- Ga₄SbP₃ (space group P-43m): PBEsol calculated energy gap 0.30 eV
- hcp Re, (11-20) slab, 8.3 Å thick film: r2SCAN+SOC electron work function 4.55 eV [observed: work function 5.08 eV (single crystal, (11-20) face, clean surface, field emission)]
- SnSi₅C₆ (space group P3m1), neutral C vacancy (site 1 of 6), 48 atoms/cell: PBEsol average outward relaxation of the first-neighbor shell around the defect 0.044 Å, maximum host-atom displacement 0.090 Å
- InGaAlN3 (space group P3m1), (11-20) surface, 6.5 Å film: PBEsol VBM depth below vacuum 5.49 eV
- TaNbN₂ (tantalum niobium nitride) (space group Imm2), (100) slab, 8.8 Å thick film: PBEsol mean distance to the closest neighbouring atom 2.140 Å, slab thickness between the outermost nuclei 7.177 Å, separation of the closest pair of atoms 2.038 Å
- IrCo (space group R-3m), (11-20) surface, 6.7 Å film: PBE (remark: not the ground state) surface formation energy 2.54 J/m²
- intermetallic FeCo₂Ni (space group P4/mmm): PBEsol near-Fermi-level density of states (DOS, window half-width ≈ 0.2 eV) 1.099 states/eV per atom, mean Fermi speed 2.907 10⁵ m/s, electron spin polarization in an energy window around EF -66.64 %, largest atomic spin magnetic moment 2.451 μ_B, Voigt–Reuss–Hill shear modulus 86.79 GPa, polycrystalline Young's modulus (Hill) 229.3 GPa
- Hf₄C₃N (space group R-3m), Cl incorporated on the C sublattice (site 2 of 2), substituted fraction x = 1/12: PBEsol (remark: doubtful: it includes the strain energy of another functional's geometry) energy of substitution 1.56 eV